At the RPBE at r²SCAN's lattice level, interstitial H in BN in F-43m (charge -1, C3v symmetry) shows a bond length H-B (at the defect) of 1.226 Å.
According to PBEsol at r²SCAN's lattice, B on Ge's site next to interstitial H in zinc-blende SiGe in F-43m (an ordered alloy, charge 0, C3v symmetry) has a bond length H-B (at the defect, 64-site cell, one k-point) of 1.335 Å.